reaction Rh(CO)* → Rh* + CO* on Si-terminated MnP-type RhSi(011) (axes b < a < c) by harmonic transition-state theory on rev-vdW-DF2 (remark: this method missed its lab check on barriers) -> log10 of the rate constant of the forward reaction in s⁻¹ at 200 °C -0.5, log10 of the rate constant of the forward reaction in s⁻¹ at 300 °C 1.8, log10 of the rate constant of the forward reaction in s⁻¹ at 400 °C 3.4, log₁₀(k_−1/s⁻¹), reverse step, per site with θ = 1 for each reacting adsorbate, T = 300 °C 9.6
AlN(10-10), with one NH2 on each top Al and one H on each top N, reaction N-H* + BCl3 → N-BCl2* + HCl (first ligand exchange), 0.93 nm² cell by r²SCAN+rVV10 -> position of the slab's highest filled level on the vacuum scale prior to the reaction step -5.28 eV, E_LUMO − E_vac of the slab before reaction -1.14 eV, slab HOMO energy vs. vacuum after reaction (any gas-phase product removed) -5.98 eV, vacuum-referenced LUMO level of the slab after the step and desorption of any gaseous product -1.88 eV
Nb5Ni4P4 (I4/m), r2SCAN structure by r²SCAN+SOC + Boltzmann transport with a constant mean free path (remark: not checked against measurements) -> Δρ⊥/ρ0 (orbital, averaged over three axes, Bλ = 100 T·nm) 2.4 %, Δρ⊥/ρ0 (orbital, averaged over three axes, Bλ = 1000 T·nm) 63 %, three-axis-averaged longitudinal orbital magnetoresistance at Bλ = 100 T·nm 1.1 %, three-axis-averaged longitudinal orbital magnetoresistance at Bλ = 1000 T·nm 23 %
gas-phase reaction TeMe(NEtMe) → TeMe + NEtMe by r²SCAN-D4//PBE0-D3(BJ) (remark: not checked against measurements; spin-orbit coupling is treated only roughly) -> bond dissociation enthalpy at 298 K 145.8 kJ/mol
Zn-doped polar orthorhombic Hf0.5Zr0.5O2 (Pca2₁) with Zn on 3.12% of cation sites and charge-compensating vacancies on 1.56% of O sites, (001) thin film under -2% biaxial strain, one quasirandom Zr16Hf15ZnO63 supercell by r²SCAN+rVV10 (remark: not checked against measurements) -> a-axis length 5.138 Å, lattice parameter b 4.937 Å, unit-cell parameter c 5.144 Å
OH-covered wurtzite ZnO(0001) with 5.6 bridging OH groups per nm², reaction O-H* + SnBr4 → O-SnBr3* + HBr (first ligand exchange), 1.08 nm² surface cell by RPBE//r²SCAN+rVV10 (remark: not checked against measurements; the polar slab has an unscreened field) -> E_ads of the unreacted molecule (negative = bound) -1.14 eV, energy of reaction between isolated reactants and isolated products 0.79 eV, reaction energy at the most stable site found, from separated reactants to separated products -0.09 eV, ΔE_rxn from the separated reactants to the adsorbed products, prior to desorption 0.94 eV, energy required to desorb the gaseous product -0.16 eV
C_Si–H complex near the interface between SiO2 and the polar faces of 4H-SiC, 4H-SiC(0001) Si-face/SiO2, interface no. 1, 0.8 Å on the semiconductor side by TASK (remark: one site in one model; one charge is only metastable; the passivant doesn't stay bonded at the defect; includes a wider rearrangement of the stack; its depth differs with its charge; the same calculation in HSE06 missed its lab check) -> +3/+1 trap level above the valence band edge of 4H-SiC -0.52 eV, +2/+1 trap level above the valence band edge of 4H-SiC -1.67 eV
gaseous Nb(O)H3, name: trihydridooxoniobium by r²SCAN-D4//ωB97X-D3(BJ) (remark: not checked against measurements) -> vertical ionization energy 11.30 eV, adiabatic ionization potential with rearrangement of the cation 8.33 eV, electron affinity at the fixed neutral geometry 1.07 eV, EA_ad 1.49 eV, VDE of the anion 1.79 eV
gas-phase reaction RuF → Ru + F by PBE0-D3(BJ) (remark: spin-orbit coupling is treated only roughly) -> Ru-L bond length in the reactant (L = leaving ligand, bound through F) 1.903 Å, total WMBO to the leaving ligand 0.70, relaxed bond stiffness (inverse compliance) of the bond being cleaved 284 N/m, atoms-in-molecules (AIM) charge on the leaving ligand in the reactant -0.67 e, De (frozen fragment geometries) 395 kJ/mol
α-quartz silica, Nb on the Si site, most stable configuration of each charge state by HSE06 hybrid DFT (remark: not checked against measurements) -> ε(0/+1) − Ev 4.69 eV, dε(+1/0)/dP, referenced to the VBM 25 meV/GPa, pressure coefficient of the (+1/0) transition level relative to the conduction band, as depth below the CBM 80 meV/GPa
H-transfer step from adsorbed CH3CH2CH to the Ru(0001) surface, CH3CH2CH* → CH3CH2C* + H* by harmonic transition-state theory on RPBE//rev-vdW-DF2 -> log10 of the rate constant of the forward reaction in s⁻¹ at 200 °C 13.0, log10 of the rate constant of the forward reaction in s⁻¹ at 300 °C 13.1, log10 of the rate constant of the forward reaction in s⁻¹ at 400 °C 13.1, log₁₀(k_−1/s⁻¹), reverse step, per site with θ = 1 for each reacting adsorbate, T = 300 °C 6.9
hydrolysis of the Si–N linkage of the Si(NH2)2-NH moiety in a ring-shaped silicon nitride model cluster, Si(NH2)2NH(SiH2NH)2, in water with H3O⁺ acting as the acid, with 3 extra explicit water molecules and 1 M etchant, via an associative route by r²SCAN-D4/SMD//B3LYP-D4 (remark: this method missed its lab check) -> Int3 adduct free energy vs. free reactants (25 °C) -59.7 kJ/mol, G(INT4, adduct) − G(separated reactants) at 25 °C -4.9 kJ/mol, Gibbs free energy of the fifth intermediate (adduct) relative to the separated reactants at 25 °C -18.0 kJ/mol, ΔG(TS6, Si–N cleavage) vs. separated reactants at 25 °C -14.7 kJ/mol, ΔG(separated reactants → product complex) at 25 °C -116.9 kJ/mol
the reaction Ni(EtCp)2* → Ni(cyclo[C(CHCH3)CHCHCHCH])(EtCp)* + H* on Ni-terminated δ-Ni2Si(100) (axes b < a < c) precovered with 22.9 Ni per nm², 1.57 nm² cell by RPBE//rev-vdW-DF2 -> activation barrier relative to the adsorbed reactant 0.45 eV, transition-state energy relative to the gas-phase reactant 0.02 eV, coverage-induced shift of the transition-state energy from its clean-surface value, both relative to the gas phase -0.21 eV
Re (rhenium) (P63/mmc), substitutional Al solute on the Re site at the (0001) deformation fault (I2) by RPBE on r²SCAN geometries (remark: not checked against measurements; the reference site may not be converged) -> E_seg at the site nearest the fault plane, negative for binding 0.040 eV, minimum segregation energy among sites near the fault, negative if attractive -0.057 eV
amorphous Al2O3 with 7.2 OH per nm², Mo(CO)6 adsorbed on a full inhibitor layer of methanethiol (bound by MeSH + OH* → CH3S* + H2O; 4.5 per nm²), 1.11 nm² cell by r²SCAN+rVV10 (remark: one patch of a glass that a learned potential made; the slab has a lower form) -> nearest-neighbor distance from the molecule's O to surface H 2.31 Å, height of the precursor Mo atom above the topmost heavy atom of the undisturbed layer 1.3 Å, total Bader charge of the adsorbed molecule -0.05 e
alpha-Si3N4 (P31c), interstitial Ar by DD-RSH-CAM (remark: the carriers may be the host's own; a lower state may be missing; a charge may not be stable; this method missed its lab check) -> lower end of the stable charge-state range -2 e
the reaction MoF6* → MoF5* + F* on Mo(110) precovered with 5.3 NH per nm², 1.12 nm² cell by harmonic transition-state theory on RPBE//rev-vdW-DF2 (remark: the layer rearranges into a higher form than its reference, and a lower one may exist; DFT didn't follow the whole path; the saddle is mainly another motion than the bond's breaking; may be too fast, as any rise to the separated fragments isn't counted) -> log10 of the rate constant of the forward reaction in s⁻¹ at 200 °C 10.6, log10 of the rate constant of the forward reaction in s⁻¹ at 300 °C 10.8, log10 of the rate constant of the forward reaction in s⁻¹ at 400 °C 11.0
gaseous BMe(NH2)⁺, singlet, cation of: amido(methyl)boron by ωB97X-D3(BJ) -> B–C distance 1.493 Å, B–N distance 1.327 Å, C-B-N bond angle 179 degrees
wurtzite GaN with Zn on 8.33% of the cation sites and Si on 8.33% of the cation sites, (0001) film at -2% biaxial strain, one quasi-random Ga40Zn4Si4N48 cell by DFT-LDA (remark: the same calculation in r2SCAN+rVV10 missed its lab check) -> high-frequency dielectric constant perpendicular to the c axis 5.50, high-frequency dielectric constant parallel to the c axis 5.88
bare Cu(111), reaction Ru(tmm)(CO)3 → Ru(tmm)(CO)2* + CO* (Ru(tmm)(CO)3 = tricarbonyl(trimethylenemethane)ruthenium) at a full inhibitor layer of iodoethane (bound by EtI → C2H5* + I*; 2.7 per nm²), 1.48 nm² cell by rev-vdW-DF2//r²SCAN+rVV10 (remark: not checked against measurements; from a constrained structure, not a true saddle) -> transition-state energy referenced to the reactants at infinite separation 1.13 eV, surface reaction barrier starting from the adsorbed state 1.48 eV, ΔETS, inhibited minus uninhibited surface, each at its best site 1.20 eV
bare TiC(100), MoO2Cl2 adsorbed, 1.21 nm² cell by transition-state theory on rev-vdW-DF2//r²SCAN+rVV10 (remark: not checked against measurements) -> Arrhenius Ea for molecular desorption at 250 °C 3.16 eV, log10 of the molecular desorption rate constant in s⁻¹ at 150 °C -18.2, log10 of the molecular desorption rate constant in s⁻¹ at 250 °C -11.0, log10 of the molecular desorption rate constant in s⁻¹ at 350 °C -6.1, log10 of the molecular desorption rate constant in s⁻¹ at 450 °C -2.6
gas-phase reaction SiBr2(CH3)2 → SiBr(CH2)(CH3) + HBr by r²SCAN-D4//PBE0-D3(BJ) (remark: not checked against measurements) -> molar enthalpy of reaction at 298 K 323.4 kJ/mol
reaction TiCpCl* → TiCl* + (Cp)* on Si-terminated TiSi(210) (axes b < c < a) by rev-vdW-DF2 (remark: this method puts whole depositions too far uphill) -> reaction energy relative to isolated adsorbed species, without coadsorbate interactions 1.43 eV
amorphous oxide with a metal composition of In:Ga:Zn = 2:3:1, O vacancy (charge +1; the missing O was bonded to 2 In and 2 Ga; nearest metals Ga at 1.9 Å, In at 2.0 Å, In at 2.6 Å, Ga at 2.7 Å and Zn at 3.0 Å) by HSE06 hybrid DFT (remark: not checked against measurements; a learned potential made the glass) -> energy relative to the average of the states with one more and one fewer electron (positive means this form is never stable) 1.67 eV